α-cristobalite SiO2(101) surface with 4.9 single silanol groups per nm², band of the symmetric In-C stretch of CH3 bonded to In (one mode per cell) at the reacting site after the step O-SiMe3* + InMe3 → O-InMe2* + SiMe4 (earlier: SiMe3(NMe2) binds at O-H and loses NMe2 as HNMe2), in-plane cell area of 1.6 nm² by r²SCAN+rVV10 (remark: the product may have lower forms) -> mean length of the stretching bonds 2.138 Å, Cartesian force constant between the bond's two atoms (along the bond) 10.5 eV/Å²